{"compound": "Si(111) with a full layer of H, one on each top Si atom", "system": "etch step (*Si)Ge(OH)3 + HF(g) + H2O(g) → *SiH + GeF(OH)3(g) + H2O(g) (HF breaking the last Ge-Si back bond, with H2O as the proton's relay), 1.15 nm² cell", "method": "transition-state theory on RPBE//r2SCAN+rVV10", "remark": "r2SCAN+rVV10 missed its lab check on barriers", "log10 k (k in s⁻¹) at 25 °C, starting from the adsorbed state": -31.7, "log10 k (k in s⁻¹) at 250 °C, starting from the adsorbed state": -13.1, "log10 k (k in s⁻¹) at 600 °C, starting from the adsorbed state": -3.2}
{"compound": "otherwise H-passivated Si(001)-2×1 surface", "system": "reaction SnH3* → SnH* + H2(g) (elimination from an adsorbed fragment; the group's H leaves with one of its own H atoms) at the two atoms of one dimer (Ge-SnH3 and Ge-H), 2.36 nm² cell", "method": "transition-state theory on rev-vdW-DF2//r2SCAN+rVV10", "remark": "not checked against measurements; a higher saddle may lie on the way; the surface rearranged as it relaxed", "log10(k/s⁻¹) at 400 °C": 4.4, "log10(k/s⁻¹) at 600 °C": 6.3, "log10(k/s⁻¹) at 800 °C": 7.5, "log10(k/s⁻¹) at 1000 °C": 8.4}
{"compound": "α-cristobalite SiO2(101) with 4.9 single silanols per nm²", "system": "reaction O-WF5* + H2O2 → O-WF4(OOH)* + HF (co-reactant's ligand exchange; following O-H* + WF6 → O-WF5* + HF; the grafted W is bonded to one O of the surface), 1.63 nm² cell", "method": "transition-state theory on r2SCAN+rVV10", "remark": "this method missed its lab check on barriers; a lower path may exist; the products lie above the transition state", "log10 k (s⁻¹) for barrier crossing from the adsorbed state, 300 °C": 4.4, "log10 k (s⁻¹) for barrier crossing from the adsorbed state, 400 °C": 5.3}